According to r²SCAN+rVV10, interstitial N in Sc6Sb5Te (space group C2/m) has a single-atom nitrogen binding energy in the host of -0.06 eV, an excess volume of the cell with one added N atom over the pristine cell of 14.5 Å³ and a change in the cell's net magnetic moment due to a single nitrogen interstitial of 0.00 μB.
According to r²SCAN+rVV10, a nitrogen interstitial defect (N_i) in Cd1 Mg1 Te2 (space group P-4m2) has a single-atom nitrogen binding energy in the host of -2.74 eV, an excess volume of the cell with one added N atom over the pristine cell of 6.6 Å³ and a change in the cell's net magnetic moment due to a single nitrogen interstitial of 1 μB.
According to r2SCAN, a nitrogen interstitial defect (N_i) in B31 NiSi has a single-atom nitrogen binding energy in the host of -1.77 eV, an excess volume of the cell with one added N atom over the pristine cell of 9.3 Å³ and a change in the cell's net magnetic moment due to a single nitrogen interstitial of 0.00 μB.
According to r2SCAN, a nitrogen interstitial defect (N_i) in Ge4 Hf5 (space group Pnma) has a single-atom nitrogen binding energy in the host of 0.51 eV, an excess volume of the cell with one added N atom over the pristine cell of 8.6 Å³ and a change in the cell's net magnetic moment due to a single nitrogen interstitial of 0.00 μB.
At the r2SCAN level, a nitrogen interstitial defect (N_i) in P1 Rh6 Sc2 (space group Fm-3m) shows a single-atom nitrogen binding energy in the host of -0.77 eV, an excess volume of the cell with one added N atom over the pristine cell of 6.7 Å³ and a change in the cell's net magnetic moment due to a single nitrogen interstitial of 0.00 μB.
According to r2SCAN, a nitrogen interstitial defect (N_i) in Al5 Sr3 (space group P6_3/mmc) (remark: in a cell of 16 atoms) has a single-atom nitrogen binding energy in the host of 1.42 eV and an excess volume of the cell with one added N atom over the pristine cell of -3.0 Å³.
At the r2SCAN level, a nitrogen interstitial defect (N_i) in Mo3 Si4 (space group I4/mmm) shows a single-atom nitrogen binding energy in the host of -1.87 eV, an excess volume of the cell with one added N atom over the pristine cell of 10.9 Å³ and a change in the cell's net magnetic moment due to a single nitrogen interstitial of 0.00 μB.
According to r2SCAN, a nitrogen interstitial defect (N_i) in Ga5 Ta6 (space group P6_3/mmc) has a single-atom nitrogen binding energy in the host of 0.62 eV, an excess volume of the cell with one added N atom over the pristine cell of 6.4 Å³ and a change in the cell's net magnetic moment due to a single nitrogen interstitial of 0.00 μB.
At the r2SCAN level, a nitrogen interstitial defect (N_i) in CaAl2O4-II (remark: with one O atom pushed out of its site) shows a single-atom nitrogen binding energy in the host of -4.12 eV and an excess volume of the cell with one added N atom over the pristine cell of 7.8 Å³.
At the r2SCAN level, a nitrogen interstitial defect (N_i) in O9 Sr3 W2 (space group C2/c) shows a single-atom nitrogen binding energy in the host of -3.73 eV, an excess volume of the cell with one added N atom over the pristine cell of 18.0 Å³ and a change in the cell's net magnetic moment due to a single nitrogen interstitial of 1 μB.
At the r2SCAN level, a nitrogen interstitial defect (N_i) in Bi2 Mg4 O9 (space group P-3c1) shows a single-atom nitrogen binding energy in the host of -3.98 eV, an excess volume of the cell with one added N atom over the pristine cell of 21.3 Å³ and a change in the cell's net magnetic moment due to a single nitrogen interstitial of 1 μB.